Crystal; Method; Remark; Result
TiZr on amorphous Al2O3; r2SCAN meta-GGA; "a learned potential made the glass; this method failed a lab check: effective work function on HfO₂"; effective work function 3.714 eV
cubic MgSe₂(100) covered by hexagonal TaSi₂(101̄0); r2SCAN+rVV10 with HSE06 band edges; this method failed a lab check: a barrier's change between two metals on one substrate; "φBn 0.82 eV; φBp 1.85 eV"
NiAl(110)/ThH2-structured Pt₂Si(101) interface; r2SCAN+rVV10; -; metal–substrate distance 2.02 Å
tetragonal Sn(100) on half-Heusler DyNiSb(110); r2SCAN+rVV10; this method failed a lab check: work of separation; W_sep 1.39 J/m^2
hexagonal Ru(0001) on rhombohedral ZnPdF₆(011̄2); r2SCAN+rVV10; -; "shortest distance across the interface 1.99 Å; potential step due to the interface dipole -2.58 eV"
crystalline HfAlN₂ gate on a-Al₂O₃, interfacial oxygen 4.5 nm⁻²; r2SCAN meta-GGA; "a learned potential made the glass; this method failed its lab check"; effective work function 3.257 eV
crystalline IrPt on amorphous ZrO2; r2SCAN with HSE06 band edges; "a learned potential made the glass; doubtful"; φBp 2.863 eV
C-type Lu₂O₃(110) covered by SiO₂(100) (I4̄2d); r2SCAN+rVV10 with HSE06 band edges; -; "valence band discontinuity ΔEv (positive if higher in SiO₂) -2.27 eV; conduction band discontinuity ΔEc (positive if higher in SiO₂) -0.16 eV"